Simulation summary

formula & case & method & remark & thermodynamic energy threshold E$_{thr}$ at 0 K [eV] \\
\hline
the gas-phase ion-pair formation e⁻ + SnMe3(OH) → SnMe3⁺ + OH⁻ + e⁻ & - & CCSD(T)//ωB97X-D3(BJ) & not checked against measurements & 8.74 \\
gas-phase dissociative electron attachment e⁻ + GaMe2(dmae) → GaMe2⁻ + dmae & dmae: 2-dimethylaminoethoxo & ωB97M-V//ωB97X-D3(BJ) & not checked against measurements & 3.74 \\
gas-phase dissociative ionization e⁻ + SnMe3I → SnMe2I + CH3⁺ + 2 e⁻ & - & CCSD(T)//ωB97X-D3(BJ) & not checked against measurements & 12.73 \\
gas-phase dissociative electron attachment e⁻ + HfCl3(OMe) → HfCl2(OMe) + Cl⁻ & - & CCSD(T)//ωB97X-D3(BJ) & not checked against measurements & 1.75 \\
electron-attachment-induced cleavage of vapor-phase TaF$_3$ into neutral TaF$_2$ and the atomic fluorine anion & - & r2SCAN-D4//ωB97X-D3(BJ) & not checked against measurements; a ground state's spin is unsure & 3.19 \\
gas-phase reaction e + SiH$_2$(CF$_3$) → SiH(CF$_3$) + H⁺ + 2e & - & r2SCAN-D4//ωB97X-D3(BJ) & not checked against measurements & 16.70 \\
gas-phase dissociative ionization e⁻ + SiMe2(CF3) → SiMe2⁺ + CF3 + 2 e⁻ & - & CCSD(T)//ωB97X-D3(BJ) & not checked against measurements & 10.53 \\
gas-phase dissociative ionization e⁻ + BH2(vinyl) → BH2⁺ + C2H3 + 2 e⁻ & - & CCSD(T)//ωB97X-D3(BJ) & not checked against measurements & 13.20 \\
gas-phase dissociative ionization e⁻ + MoCpMe(CO) → MoMe(CO)⁺ + Cp + 2 e⁻ & - & ωB97M-V//ωB97X-D3(BJ) & not checked against measurements; a ground state's spin is unsure & 10.68 \\
gas-phase ion-pair formation e⁻ + Te(NHMe)2 → Te(NHMe)⁻ + NHMe⁺ (rearranged) + e⁻ & - & CCSD(T)//ωB97X-D3(BJ) & not checked against measurements & 6.43 \\
the gas-phase dissociative electron attachment e⁻ + Ti(OMe)3(SMe) → Ti(OMe)2(SMe) + OCH3⁻ & - & B2GP-PLYP-D3(BJ)//ωB97X-D3(BJ) & not checked against measurements & 2.77 \\
gas-phase reaction e + CuCl(NH$_2$) → Cu(NH$_2$) + Cl⁺ + 2e & - & B2GP-PLYP-D3(BJ)//ωB97X-D3(BJ) & not checked against measurements; the double hybrid and the other functionals disagree & 15.49 \\
gas-phase dissociative ionization e⁻ + Cu(hfac) → Cu + hfac⁺ (rearranged) + 2 e⁻ & hfac: hexafluoroacetylacetonato & ωB97M-V//ωB97X-D3(BJ) & not checked against measurements & 13.75 \\
the gas-phase dissociative ionization e⁻ + Sr(allyl)2 → Sr(allyl) + allyl⁺ + 2 e⁻ & - & ωB97M-V//ωB97X-D3(BJ) & not checked against measurements & 10.51 \\
gas-phase DI channel e⁻ + HfFCl → 2e⁻ + HfF⁺ + Cl & - & r2SCAN-D4//ωB97X-D3(BJ) & not checked against measurements & 12.22 \\
gas-phase dissociative electron attachment e⁻ + SiMeBr → SiBr + CH3⁻ & - & PBE0-D3(BJ)//ωB97X-D3(BJ) & not checked against measurements & 3.08 \\